1. FeGaO3 (gallium ferrite) in Cm: r2SCAN+U ΔEf -1.90 eV/atom
2. NiB8 in P-1: r2SCAN meta-GGA (remark: the magnetic order is undecided) maximum magnetic moment on an individual atom 0.28 μB, saturation magnetization 0.02 T, Fermi-level spin polarization magnitude 4 %, energy gain of the FM state over the most stable alternative spin configuration -1 meV per magnetic atom
3. Cu18Zn2O15 in I-4: r2SCAN+rVV10 ΔEf -0.73 eV/atom
4. Li3WO4(OH) in Cc: r2SCAN meta-GGA magnetic moment per atom 0.00 μ_B/atom
5. CrFe3As3 in Pnma: r2SCAN+rVV10 ΔEf -0.11 eV/atom
6. Zr2TiCo3NiSn3 in P3m1: GGA-PBEsol calculated density 8.29 g/cm³, E_compound − E_competing phases -3 meV per atom, DOS(EF) 0.53 per eV per atom
7. Cs2Sn2Se3 in P213: rev-vdW-DF2 volume 36.6 A^3/atom
8. ScFe3Rh4 in Im-3m: r2SCAN meta-GGA maximum magnetic moment on an individual atom 3.44 μB, saturation magnetization 1.36 T, Fermi-level spin polarization magnitude 71 %, energy gain of the FM state over the most stable alternative spin configuration 36 meV per magnetic atom